the reaction CoH(PF3)4* + H* → Co(PF3)4* + H2* on Co/Si-terminated CoSi(100) was studied in harmonic transition-state theory on RPBE//rev-vdW-DF2, where its log10 of the forward reaction rate per site in s⁻¹ at unit coverages and 200 °C equals 12.3, its log10 of the forward reaction rate per site in s⁻¹ at unit coverages and 300 °C equals 12.5, its log10 of the forward reaction rate per site in s⁻¹ at unit coverages and 400 °C equals 12.7 and its log₁₀(k_−1/s⁻¹), reverse step, per site with θ = 1 for each reacting adsorbate, T = 300 °C equals 11.6.